We ran PBEsol on r²SCAN geometries on a gold atom occupying a nitrogen lattice site in tantalum nitride in P-62m (rich limits set by the pure elements or spontaneous vacancies, ignoring other compounds) (remark: not checked against measurements; may not be converged with the cell's size) and found that its defect formation energy of dissolved Au, Ta-rich chemical potentials, bulk Au reference is 6.74 eV and its defect formation energy of dissolved Au, N-rich chemical potentials, bulk Au reference is 9.43 eV.

We ran RPBE on r²SCAN geometries on an indium atom occupying a titanium lattice site in titanium disilicide in Cmcm (rich limits set by the pure elements or spontaneous vacancies, ignoring other compounds) (remark: not checked against measurements) and found that its defect formation energy of dissolved In, Ti-rich chemical potentials, bulk In reference is 5.33 eV and its defect formation energy of dissolved In, Si-rich chemical potentials, bulk In reference is 3.96 eV.

When an interstitial phosphorus atom in tungsten disilicide in I4/mmm (most stable site, P next to 4 Si and 3 W, host Si displaced off the lattice sites, P taken from P2 gas) is calculated with PBEsol on rescaled r²SCAN geometries (remark: not checked against measurements), the solution energy without ZPE correction is 5.22 eV and the solution energy with zero-point vibrational energy (ZPVE) evaluated at the r2SCAN level is 5.28 eV.

When an osmium atom occupying a silicon lattice site in pentatitanium trisilicide in P6_3/mcm (rich limits set by the pure elements or spontaneous vacancies, ignoring other compounds) is calculated with RPBE on r²SCAN geometries (remark: not checked against measurements), the defect formation energy of dissolved Os, Ti-rich chemical potentials, bulk Os reference is -0.29 eV and the defect formation energy of dissolved Os, Si-rich chemical potentials, bulk Os reference is 1.72 eV.